Computed values

crystal  symmetry  functional  result
RuSnPd2Te6  P2/m  r²SCAN+rVV10  ρ_calc 8.09 g/cm³; energy relative to the most stable decomposition products 38 meV per atom; cohesive energy 3.75 eV/atom; total DOS at the Fermi energy 0.33 per eV per atom
IrBa3O5  Pnnm  r²SCAN+rVV10  ρ_calc 7.68 g/cm³; energy relative to the most stable decomposition products -4 meV per atom; cohesive energy 5.53 eV/atom; total DOS at the Fermi energy 0.21 per eV per atom
Co2MnB2  Cmmm  r2SCAN  mean atomic volume 9 Å^3/atom
AlAgCs2As2  P42/m  r²SCAN+rVV10  E_form -0.6 eV/atom